Compound	Space group	Method	c44 [GPa]	Isotropic Poisson ratio (VRH)	Longitudinal wave velocity of the polycrystalline aggregate [km s⁻¹]	Polycrystalline shear wave velocity [km s⁻¹]	Θ_D (elastic) [K]
Cr4Ga	No. 87	SevenNet-l3i5 (machine-learned potential)	34.33	0.397	5.436	2.252	328.4